{"compound": "clean (0001)-oriented α-Al2O3 surface", "system": "surface Al atom (bonded to 6 O; 1.0 Å below the surface's top heavy atom; one of 7 alike)", "method": "r2SCAN+rVV10", "min. Al-O bond distance [Å]": 1.80, "longest Al-O bond distance [Å]": 1.96}